DD-PBE0 on HSE06 geometries run on wurtzite ZnO (P63mc), vacancy of O next to a vacancy of Zn, charge +1, spin 1/2, about C1 symmetry, nucleus: Zn with 4 O at 1.93 to 2.00 Å, 2.0 Å from the atom with the most spin, the lower in isotropic coupling's size of 2 such finished: ⁶⁷Zn quadrupolar coupling constant C_Q = 17.3 MHz, Voronoi atomic spin population ρ = 0.005 electrons